Calculations on CdSn₃Te₄ (P4̄3m) with DFT-PBEsol yield a mass density of 4.841 g/cm^3, a mean NN distance of 2.928 Å, a cell parameter a of 6.951 Å and an avg. NN distance at the Sn site (4 neighbors) of 3.069 Å.

With DFT-PBE, we obtain for RuAl₂ (Pmmn) a mass density of 5.116 g/cm^3, a mean NN distance of 2.537 Å, a cell parameter a of 4.142 Å, a lattice constant b of 5.821 Å, a lattice constant c of 4.175 Å and an avg. NN distance at the Al site (3 neighbors) of 2.538 Å. Measurements on RuAl2 (Fddd) find a density of 6.206 g/cm³ (X-ray).